DFT results

With HISS, we obtain for the Ag-Al compound Ag$_8$Al [I4/mmm] a calculated bandgap energy of 0.00 eV.

With BEEF-vdW, we obtain for Nb$_6$CN$_2$ [P312] a calculated bandgap energy of 0.00 eV.

With DFT (LDA), we obtain for platinum telluride (PtTe$_3$) [P4/mmm] a calculated bandgap energy of 0.00 eV.

With hybrid DFT (HSE06), we obtain for Mg7HgO8 [Pmmm] a calculated bandgap energy of 2.87 eV.